Crystal & Space group & System & Functional & Calculated bandgap energy [eV] & experiment \\
\hline
trigonal Lu3PBi2 & P-3m1, no. 164 & - & MS0 & 0.0 & - \\
Sr2Ga2Bi & Cmmm & - & WC & 0.0 & - \\
trigonal Fe-Ni compound Fe7Ni2 & P-31m, no. 162 & - & PBEsol+DMFT & 0.0 & - \\
orthorhombic ordered ZnSe0.125Te0.875 & Pmm2, no. 25 & under +1.2% shear between [100] and [001] & TPSSh & 1.8 & - \\
monoclinic Zn2Cd4Se3Te3 & Cm, no. 8 & - & CAM-B3LYP & 3.7 & - \\
orthorhombic Y-Ru-Ir compound YRuIr & Imma, no. 74 & (001)-plane biaxial strain: -3.6% & PBEsol+DMFT & 0.0 & - \\
zinc silicate-V & - & (001)-plane biaxial strain: +3% & r2SCAN meta-GGA & 2.9 & unstrained Zn2SiO4 (willemite, R-3): band gap 5.4 eV \\
Ba3Au2P4 & C2/m & - & HSE06 hybrid DFT & 0.0 & - \\
monoclinic Co-Ag-Ir compound Co2Ag2Ir3 & Cm, no. 8 & (001)-plane biaxial strain: -0.8% & HISS & 0.0 & - \\
Cs3K2AgSb2 & R-3m & -1.2% biaxial strain in the (10-10) plane & HSE06 hybrid DFT & 1.6 & - \\
monoclinic Ag2CdSiSeTe3 & Cm, no. 8 & ordered, space group Cm, 50% unlike pairs & DFT (PBEsol) & 0.2 & - \\
tetragonal CsRb2PO4 & I-42m, no. 121 & - & HSE06 hybrid DFT & 5.0 & - \\
U2Fe3Ge & P63/mmc & - & HSE06 hybrid DFT & 0.0 & - \\
monoclinic ordered Mg0.25Zn0.75Te0.25Se0.75 & Cm, no. 8 & - & PBE0 & 2.7 & - \\
cubic strontium thallium oxide SrTlO3 & Pm-3m, no. 221 & keeping the BaTlO3 lattice & SCAN & 0.0 & - \\
tetragonal rubidium calcium magnesium antimonide Rb2CaMgSb2 & P-4m2, no. 115 & keeping the Rb2CaMgBi2 lattice & DFT-LDA & 1.1 & - \\
Pb4SnSe2Te3 & Imm2 & +3% biaxial strain in the (010) plane & r2SCAN meta-GGA & 0.8 & - \\
Pd7Al & I4/mmm & +1.6% biaxial strain in the (001) plane & LAK & 0.0 & - \\
rhombohedral ordered K0.5Na0.5Sr0.5Ca0.5Cl3 & R3, no. 146 & keeping the KNaSrCaBr6 lattice & CAM-B3LYP & 9.0 & - \\
tetragonal Hg3S2Se & P-4m2, no. 115 & ordered, space group P-4m2, 44% unlike pairs & revPBE0 & 0.8 & - \\
tetragonal Ni-Au-In compound Ni2AuIn & P4/mmm, no. 123 & (100)-plane biaxial strain: +1.5%, cell clamped out of plane & LAK & 0.0 & - \\
tetragonal Ca-Ni-Ga-Al compound Ca2NiGa3Al4 & P-4m2, no. 115 & - & HSE06 hybrid DFT & 0.0 & - \\
ZrSnS2Se2 & - & nanosheet, +1% in-plane biaxial strain & DFT (PBEsol) & 0.0 & - \\
orthorhombic ordered Cs0.5Rb1.5PBr5 & Pmm2, no. 25 & at 1 GPa & HSE06 hybrid DFT & 3.1 & - \\